First-principles data

## bare molybdenum(110), reaction SiMe2(NMe2)2 → SiMe2(NMe2)* + NMe2* (SiMe2(NMe2)2 = bis(dimethylamino)dimethylsilane), in-plane cell area 1.12 nm²
r2SCAN+rVV10 results
remark: crowded by its periodic images
d$_{TS}$(Si–N) of the bond cleaved in the reaction: 2.41 Å
lower bound on the magnitude of the imaginary vibrational frequency at the transition state: 92 cm^-1

## alpha-cristobalite SiO$_2$ (101) surface, single silanol coverage 4.9 /nm², reaction O-SiH3* + N2H4 → O-SiH2(NHNH2)* + H2 (co-reactant's ligand exchange; following O-H* + SiH3(NiPr2) → O-SiH3* + HNiPr2; the grafted Si is bonded to one O of the surface), in-plane supercell area 1.63 nm²
r2SCAN+rVV10 results
d(Si–N) at the TS (bond formed): 1.86 Å
d(H–O) at the TS (bond formed): 1.72 Å
transition-state interatomic distance of the H–H bond made in the reaction: 1.04 Å
d(N–H) at the TS (bond cleaved): 1.05 Å
d(O–H) at the TS (bond cleaved): 1.18 Å
d(Si–H) at the TS (bond cleaved): 2.05 Å

## bare β-Si3N4(0001), reaction Si2Cl6 → SiCl3* + SiCl3* (dissociative adsorption; SiCl3 = trichlorosilyl), A$_{cell}$ = 1.50 nm²
r2SCAN+rVV10 results
TS bond length of the new Si-N bond: 1.70 Å
Si-Si distance at the transition state (a bond that the reaction forms): 2.76 Å
Si-Si distance at the transition state (a bond that the reaction breaks): 2.71 Å

## clean (10$\bar{1}$0) surface of AlN, reaction SiH4(g) → SiH3* + H* (dissociative adsorption; SiH3 goes to the N atom and H to the Al atom) at two bonded surface atoms (bare Al and bare N), in-plane supercell area 1.23 nm²
r2SCAN+rVV10 results
d(Si–N) at the TS (bond formed): 2.54 Å
d(H–Al) at the TS (bond formed): 1.82 Å
d(Si–H) at the TS (bond cleaved): 1.56 Å
lower bound on the imaginary vibrational wavenumber of the transition state: 80 cm^-1

## clean TiN(100), reaction SiMe2(NMe2)2 → SiMe2(NMe2)* + NMe2* (dissociative adsorption), in-plane supercell area 1.16 nm²
r2SCAN+rVV10 results
remark: crowded by its periodic images
d(Si–N) at the TS (bond cleaved): 2.31 Å
lower bound on the imaginary vibrational wavenumber of the transition state: 81 cm^-1

## clean (111) surface of Pd, reaction SiMe3(NMe2) → SiMe3* + NMe2* (dissociative adsorption), in-plane supercell area 1.05 nm²
r2SCAN+rVV10 results
remark: r2SCAN+rVV10's magnetism here may be an artefact
d(Si–N) at the TS (bond cleaved): 2.33 Å
lower bound on the imaginary vibrational wavenumber of the transition state: 137 cm^-1